DFT results

Q: What does PET-OMAD-S+D3(BJ) (machine-learned potential) give for an atomically thin sheet of As₂Se₂S?
A: The energy of mixing from As2Se3 and As2S3 as such sheets is -1.036 meV/atom.

Q: What does PET-OMAD-S+D3(BJ) (machine-learned potential) give for an atomically thin sheet of As₄Se₃S₃?
A: The energy of mixing from As2Se3 and As2S3 as such sheets is 2.893 meV/atom.